Computed values

Calculations on the gas-phase Ti(CH3)2I2 + Al(CH3)3 ligand-exchange product complex before dissociation into Ti(CH3)3I and Al(CH3)2I (spin multiplicity 1) with ωB97X-D3(BJ) yield a length of the Ti–I bond that is cleaved in the reaction of 2.86 angstrom, a Mayer bond order of the reaction's scissile Ti–I bond of 0.55, a length of the Al–C bond that is cleaved in the reaction of 4.44 angstrom, a Mayer bond order of the reaction's scissile Al–C bond of 0.00, a d(Ti–C) for the bond formed by the reaction of 2.03 angstrom and a Mayer bond order for the titanium–carbon bond established in the course of the reaction of 1.19.